Computed values

At the LAK level, KScS2 (space group P63/mmc) (remark: doubtful: it includes the strain energy of another functional's geometry) shows a ΔE_f of -2.07 eV per atom. At the DFT-LDA level, GaPd₂Sc (space group Cmcm) (remark: doubtful: it includes the strain energy of another functional's geometry) shows a ΔE_f of -0.88 eV per atom.